At the HSE level, SrAlGaB2O7 (space group R3, no. 146) ((0001)-plane biaxial strain: +3%, cell clamped out of plane) shows an average nearest-neighbor distance of 1.567 angstrom, a distance from boron to the closest atom in its first coordination shell of 1.381 angstrom and a first-shell B bond distance (max.) of 1.382 angstrom. At the r²SCAN level, Rb2SrCdCl6 (space group Fm-3m) (on the lattice of Cs2SrCdCl6) shows an average nearest-neighbor distance of 2.890 angstrom and a Rb-site bond length averaged over the 12 nearest neighbours of 3.859 angstrom. According to r²SCAN, Sr2CuS3 (space group Immm) (on the lattice of Ba2CuS3) has an average nearest-neighbor distance of 2.606 angstrom and a Sr-site bond length averaged over the 7 nearest neighbours of 3.195 angstrom. At the r²SCAN level, Al5N2P2As (space group Imm2) (on the lattice of Ga5N2P2As) shows an average nearest-neighbor distance of 2.185 angstrom and a mean first-shell distance at the Al site of 2.207 angstrom. According to GGA-PBEsol, In2GeBr2I2 (space group C2/m, no. 12) (at the lattice parameters of In2SnBr2I2) has an average nearest-neighbor distance of 3.029 angstrom and a Ge-site bond length averaged over the 6 nearest neighbours of 2.915 angstrom. According to r²SCAN, Mg2PbGeP4 (space group I-4, no. 82) (at the lattice parameters of Mg2PbGeAs4) has an average nearest-neighbor distance of 2.500 angstrom and a P-site bond length averaged over the 4 nearest neighbours of 2.600 angstrom. According to HSE, AgTaCl6 (space group R-3, no. 148) ((0001)-plane biaxial strain: +1.5%, cell clamped out of plane) has an average nearest-neighbor distance of 2.413 angstrom, a distance from chlorine to the closest atom in its first coordination shell of 2.356 angstrom and a first-shell Cl bond distance (max.) of 2.356 angstrom. According to HSE, InGaAl2Sb2As2 (space group Cm, no. 8) (uniaxial strain ∥ [010]: +3.6%, transverse dimensions constant) has an average nearest-neighbor distance of 2.569 angstrom, a distance from antimony to the closest atom in its first coordination shell of 2.644 angstrom and a first-shell Sb bond distance (max.) of 2.821 angstrom. According to r²SCAN, Pt3RhCu2Al6 (space group I4mm, no. 107) ((001)-plane biaxial strain: +2%, cell clamped out of plane) has an average nearest-neighbor distance of 2.624 angstrom, a distance from rhodium to the closest atom in its first coordination shell of 2.627 angstrom and a first-shell Rh bond distance (max.) of 3.127 angstrom. According to HSE, Al4TiGeO10 (space group Amm2, no. 38) (at the lattice parameters of Al4HfTiO10) has an average nearest-neighbor distance of 1.857 angstrom and a Ge-site bond length averaged over the 6 nearest neighbours of 1.945 angstrom. According to r²SCAN, KSr2O6I (space group R-3, no. 148) ((11-20)-plane biaxial strain: +1.5%, cell clamped out of plane) has an average nearest-neighbor distance of 2.084 angstrom, a distance from potassium to the closest atom in its first coordination shell of 2.604 angstrom and a first-shell K bond distance (max.) of 2.634 angstrom. According to r²SCAN, Zr2As (space group I4/mmm, no. 139) (at the lattice parameters of Ti2As) has an average nearest-neighbor distance of 2.579 angstrom and a mean first-shell distance at the Zr site of 2.643 angstrom. According to r2SCAN+D3(BJ), TiSnPtS6 (space group P3m1, no. 156) (shear strain of +3.6% between the [1-100] and [11-20] directions) has an average nearest-neighbor distance of 2.440 angstrom, a distance from sulfur to the closest atom in its first coordination shell of 2.375 angstrom and a first-shell S bond distance (max.) of 2.559 angstrom. According to r²SCAN, Si4GeSn3 (space group Pmm2, no. 25) ((010)-plane biaxial strain: +1.6%, cell clamped out of plane) has an average nearest-neighbor distance of 2.515 angstrom, a distance from silicon to the closest atom in its first coordination shell of 2.440 angstrom and a first-shell Si bond distance (max.) of 2.620 angstrom. According to r²SCAN, LaScN2 (space group P3m1, no. 156) (at the lattice parameters of YScN2) has an average nearest-neighbor distance of 2.319 angstrom and a La-site bond length averaged over the 6 nearest neighbours of 2.468 angstrom. According to r²SCAN, SrH2CaO2BrCl (space group Cm, no. 8) (at the lattice parameters of SrH2PbO2BrCl) has an average nearest-neighbor distance of 1.798 angstrom and a Ca-site bond length averaged over the 3 nearest neighbours of 2.304 angstrom.